BaSr2Tc3O9 (I4/mmm) by DFT-HSE06 -> magnetic moment per atom 0.00 μ_B/atom
orthorhombic Mg2ZnO3 (#36) by derived from G₀W₀@HSE06 -> ΔEg (G₀W₀ − HSE06) 1.47 eV